r2SCAN run on Pt2CuSn4 in R-3m finished: colour CIELAB (L*) = 80, colour CIELAB (a*) = 4, colour CIELAB (b*) = -5, colour CIELAB (C*) = 6
r2SCAN run on Sc4ZrRh in P4/mmm finished: nearest neighbours (Sc–Rh) = 2.79 Å, nearest neighbours (Sc–Zr) = 3.19 Å
r2SCAN run on NbCuP2 in Pnma finished: quadrupole coupling size (Cu) = 3.65 MHz, highest NQR line (Cu) = 2.02 MHz
r2SCAN run on CaNi3As2 in C2/m finished: nearest neighbours (Ni–As) = 2.28 Å, nearest neighbours (Ca–As) = 2.91 Å